DFT results

| Crystal | Space group | Case | Method | Remark | Result |
|---|---|---|---|---|---|
| *CH2C(C)CH2 + *O → *CH2C(C)CH + *OH on Mo(111) | - | - | optB88-vdW//rev-vdW-DF2 | not checked against measurements | ΔE of reaction with adsorbates at infinite separation 0.27 eV |
| amorphous 2:1:1 indium-gallium-zinc oxide | - | In atom (bonded to 5 O at 2.03 to 2.38 Å), defect-free quenched configuration #1 | r2SCAN with semicore states | such values missed their lab check, which had only other elements; a learned potential made the glass | ¹¹⁵In nuclear quadrupole coupling constant (C_Q) -246 MHz |
| amorphous SiO2 with 4.1 OH/nm² | - | reaction C2H6ClOSi* + H* → C2H7ClOSi at a full inhibitor layer of dichlorodimethylsilane (bound by SiMe2Cl2 + H* → SiC2H6Cl* + HCl; 2.8 per nm²), in-plane cell area 1.45 nm² | transition-state theory on HSE06-D3(BJ)//r2SCAN+rVV10 | r2SCAN+rVV10 missed its lab check on layers' densities and losses; one patch of a glass that a learned potential made; the slab has a lower form | kB T² d ln k_fwd/dT at 250 °C 1.82 eV; log10 of the forward rate constant in s⁻¹ at 250 °C -5.0; log10(k_−1/s⁻¹) for the reverse step at 250 °C 11.5; Arrhenius desorption energy E_des of the gaseous product, T = 250 °C 0.58 eV; common logarithm of k_des in s⁻¹ for the volatile product at 250 °C 11.8 |
| gaseous GeCl3(OPh) | - | name: trichloro(phenoxy)germane | binary-encounter-Bethe (BEB) theory on Hartree-Fock orbitals with an ωB97M-V threshold | not checked against measurements | peak total electron-impact ionisation cross-section 24.2 Å²; electron kinetic energy at the ionisation cross-section peak (E_peak) 76 eV |
| P21/c monoclinic phase of Hf0.5Zr0.5O2 with N dopants at 3.12% of anion sites and charge-neutralizing O vacancies at 1.56% of sites | - | stress-free, Hf16Zr16O61N2 SQS supercell, one configuration | r2SCAN+rVV10 | not checked against measurements | ε∞ (mean) 4.80 |
| gas-phase dissociative ionization e⁻ + RuMeCl2 → RuCl2 + CH3⁺ + 2 e⁻ | - | - | PBE0-D3(BJ)//ωB97X-D3(BJ) | not checked against measurements | thermochemical onset at 0 K 11.90 eV |
| Hf-doped Sr2TiO4 (Ruddlesden-Popper phase, 2 Ti replaced per 4 formula units) | - | lowest arrangement found, stress-free, space group P21/c, the ideal Ruddlesden-Popper cell's axes a ≤ b | PBEsol on r2SCAN+rVV10 geometries | this method missed its lab check | high-frequency dielectric constant along a 4.55; ε^∞_bb 4.55; ε∞ along c 4.50 |
| gas-phase ion-pair formation e⁻ + TaCl5(SMe2) → TaCl5⁻ + Me2S⁺ + e⁻ | - | - | r2SCAN-D4//ωB97X-D3(BJ) | not checked against measurements | thermochemical onset at 0 K 6.94 eV |
| monoclinic (P21/c) ZrO2 with Ta on 6.25% of the cation sites and N on 3.12% of the anion sites | - | stress-free, one quasi-random Zr30Ta2O62N2 cell | DFT (LDA) | - | εr^S (static, mean) 20.1; lowest principal low-frequency permittivity at constant strain, electronic plus ionic 16.2; intermediate principal value of the clamped static dielectric tensor 21.3; largest principal static εr at constant strain 22.6 |
| solid Al(C11H22N3Si2)(Me)2 (C11H22N3Si2 has SMILES C[Si](C)(C)[N-]c1cccc(N[Si](C)(C)C)n1) | - | molecular crystal, space group P21/c, 4 formula units per primitive cell | PBE0-D4//rev-vdW-DF2 | the same calculation in rev-vdW-DF2 missed its lab check on differences between like compounds | magnitude of the static lattice energy (vibrations neglected) 109.6 kJ mol⁻¹; heat of sublimation at 298 K (approximated as static energy − 2RT) 104.7 kJ mol⁻¹; D4 term of the sublimation energy excluding zero-point and thermal effects 120.9 kJ mol⁻¹ |
| clean Si(100)-p(2×2) with buckled dimers | - | C atom (bonded to H and 2 C, and to Si of the surface) of intact adsorbed CoCp(CO)2, 0.85 nm⁻² coverage | PBEsol ΔSCF on r2SCAN+rVV10 geometries | not checked against measurements; partly dissociated, with a bond stretched by over 18% | core-level C 1s binding-energy shift (relative to C bonded to H, 2 C and Co in gaseous CoCp(CO)2) -1.53 eV |
| the gas-phase dissociation SbCl2(SH) → SbCl(SH) + Cl | - | - | CCSD(T)//ωB97X-D3(BJ) | not checked against measurements | bond dissociation energy at 0 K 3.34 eV |
| gaseous GeMe3(acac) | - | name: (acetylacetonato)trimethylgermane | ωB97M-V//ωB97X-D3(BJ) | not checked against measurements | vertical IP 8.45 eV; IP_ad (cation is a complex of weakly interacting fragments) 7.50 eV |
| gas-phase reaction NbCl4(SH) → NbCl4 + SH | - | - | CCSD(T)//PBE0-D3(BJ) | not checked against measurements | bond dissociation enthalpy, ΔH_298 213.1 kJ mol⁻¹ |
| unsupported (110) slab of rutile GeO2 (space group P42/mnm) containing 4 cation layers | - | under -2% biaxial strain, clean surfaces | one-shot HSE06 on r2SCAN+rVV10 orbitals and geometries | not checked against measurements | surface formation energy (mean of both faces, relative to the equally strained crystal) 1.0 J m-2; energy relative to the bulk rutile (P42/mnm) phase without strain 306.1 meV per cation; energy of the equally strained crystal that it was cut from relative to the bulk rutile (P42/mnm) phase without strain 42.8 meV per cation |
| SiHF3(ads) on Si-terminated TiSi2(111), C54 phase | - | - | optB88-vdW//rev-vdW-DF2 | the same calculation in rev-vdW-DF2 missed its lab check on binding energies; a pose with a barely broken bond is lower; some starts fell apart, so it may be short-lived | ΔG_ads (harmonic approximation, 200 °C, 10 Pa) 0.84 eV; ΔG_ads (harmonic approximation, 300 °C, 10 Pa) 1.05 eV; ΔG_ads (harmonic approximation, 400 °C, 10 Pa) 1.26 eV |
| an O vacancy near the interface of amorphous La2O3 on amorphous SiO2 | - | 3.1 Å into the amorphous La2O3 from interface 1, total charge +1, reaction: H in the O vacancy → the vacancy + H on a nearby anion | HISS | one path at one site in one model; a lower spin state wasn't relaxed; not checked against measurements | forward reaction barrier 2.97 eV; activation energy of the reverse reaction 0.28 eV; energy of reaction (final minus initial state) 2.69 eV |
| dissociation of adsorbed Al(C2H5)3Cl into adsorbed Al(C2H5)3 and an adsorbed Cl atom on Al-terminated γ-TiAl(110) | - | - | harmonic transition-state theory on r2SCAN+rVV10//rev-vdW-DF2 | the same calculation in rev-vdW-DF2 missed its lab check on barriers; only an estimate, as no saddle converged; the slab's lower magnetic state isn't used | 200 °C forward rate constant, log10(k/s⁻¹) 6.5; 300 °C forward rate constant, log10(k/s⁻¹) 7.6; 400 °C forward rate constant, log10(k/s⁻¹) 8.4; base-10 logarithm of the per-site reverse rate constant in s⁻¹ at 300 °C and unit coverages 7.3 |
| bare Ru(0001) | - | reaction Ru(tmm)(CO)3 → Ru(tmm)(CO)3* (between the inhibitors; Ru(tmm)(CO)3 = tricarbonyl(trimethylenemethane)ruthenium) at a full inhibitor layer of benzaldehyde (bound by benzaldehyde → C7H5O* + ½ H2; 2.5 per nm²), less one molecule per cell,, 1.57 nm² cell | optB88-vdW//r2SCAN+rVV10 | not checked against measurements; the inhibitors move aside, over an unknown barrier | energy change of reaction from isolated reactants to adsorbed products -2.08 eV |
| amorphous 2:2:1 indium-gallium-zinc oxide | - | O atom (bonded to 1 In, 2 Ga and 1 Zn at 1.90 to 2.19 Å), defect-free quenched configuration #2 | DFT (r2SCAN) | such values missed their lab check; a learned potential made the glass | ¹⁷O C_Q -3.59 MHz; EFG asymmetry parameter η 0.50 |
| InGaZnO4 | P2/m | (V_O–Sn_In) defect complex, cation-ordered cell, In site with 6 O neighbours (mean In–O 2.19 Å), O site with 1 Ga + 3 In neighbours (mean 2.15 Å), total moment 0 μB at q = +3 and 1 μB at q = +2, metastable configuration at q = +2 | HISS | one charge is never the lowest (negative U); the pair isn't bound at some charges | mass-weighted structural difference ΔQ = (Σ mi ΔR_i²)^½ between charge states +3 and +2 7.18 amu^½ Å; max. atomic displacement, +3/+2 0.62 Å |
| gas-phase dissociation MoCl5(NHMe) → MoCl4(NHMe) + Cl | - | - | ωB97M-V//ωB97X-D3(BJ) | not checked against measurements | bond dissociation energy at 0 K 1.00 eV |
| atomic H on the ferromagnetic Ni(111) surface | - | 2.1 H atoms per nm², energetically preferred site | rev-vdW-DF2 | - | vibrational wavenumber of H in the frozen host (lowest of its three modes) 858 cm-1; H local vibrational mode (LVM) frequency, middle of three, host frozen 861 cm-1; highest of three vibrational eigenfrequencies with only the H atom free to move 1130 cm-1 |
| oxygen vacancy in amorphous gallium–zinc oxide (Ga:Zn atomic ratio 1:5) | - | structure 7, 150 atoms per cell | DD-PBE0 + transition-state theory with r2SCAN prefactors | a learned potential made the glass; not checked against measurements; corrected for the glass's own relaxation | log₁₀(D / cm² s⁻¹) in charge state +2 at 100 °C -21.9; log₁₀(D / cm² s⁻¹) in charge state +2 at 200 °C -17.6; log₁₀(D / cm² s⁻¹) in charge state +2 at 300 °C -14.8; log₁₀(D / cm² s⁻¹) in charge state +2 at 400 °C -12.8 |